Relaxed structures from a DFT study of a free-standing 0.79 nm diameter [110] nanowire of OsSi (Pm-3m); 16 atoms per repeat

They can include metastable forms, forms that only their symmetry keeps from distorting, and reference structures, such as a clean host or a free molecule. Many lattices were held, and may come from another functional.

A wire (8 Os and 8 Si atoms), relaxed in PBEsol:
16
Lattice="4.1573 0 0 0 17.9 0 0 -8.95 15.5018" pbc="T F F"
Si 2.079 3.333 4.939
Si 0 5.617 4.939
Os 0 3.49 6.214
Os 2.079 5.46 6.214
Os 2.079 1.539 6.408
Os 0 7.411 6.408
Si 0 1.397 7.751
Si 2.079 3.532 7.751
Si 0 5.418 7.751
Si 2.079 7.553 7.751
Os 2.079 1.539 9.093
Os 0 7.411 9.093
Os 0 3.49 9.288
Os 2.079 5.46 9.288
Si 2.079 3.333 10.563
Si 0 5.617 10.563

A wire (8 Os and 8 Si atoms), relaxed in r2SCAN:
16
Lattice="4.1573 0 0 0 17.9 0 0 -8.95 15.5018" pbc="T F F"
Si 2.079 3.329 4.979
Si 0 5.621 4.979
Os 0 3.481 6.231
Os 2.079 5.469 6.232
Os 2.079 1.507 6.4
Os 0 7.443 6.4
Si 0 1.379 7.751
Si 2.079 3.51 7.751
Si 0 5.44 7.751
Si 2.079 7.571 7.751
Os 2.079 1.507 9.102
Os 0 7.443 9.101
Os 0 3.481 9.27
Os 2.079 5.469 9.27
Si 2.079 3.329 10.523
Si 0 5.621 10.523

A wire (8 Os and 8 Si atoms, net moment 4 μB), relaxed in r2SCAN:
16
Lattice="4.1573 0 0 0 17.9 0 0 -8.95 15.5018" pbc="T F F"
Si 2.079 3.33 4.989
Si 0 5.62 4.989
Os 0 3.473 6.233
Os 2.079 5.477 6.233
Os 2.079 1.51 6.436
Os 0 7.44 6.436
Si 0 1.318 7.751
Si 2.079 3.533 7.751
Si 0 5.417 7.751
Si 2.079 7.632 7.751
Os 2.079 1.51 9.065
Os 0 7.44 9.066
Os 0 3.473 9.268
Os 2.079 5.477 9.269
Si 2.079 3.33 10.513
Si 0 5.62 10.513
